First-principles data

AgCu2Al (Pmmn) / PBEsol / electronic DOS in a window of about ±0.2 eV centered on the Fermi energy: 0.325 states/eV per atom
(100) CaIn7Ir2 surface (No. 139), 6.8 Å thick film / PBEsol (remark: doubtful) / electronic DOS in a window of about ±0.2 eV centered on the Fermi energy: 0.660 states/eV per atom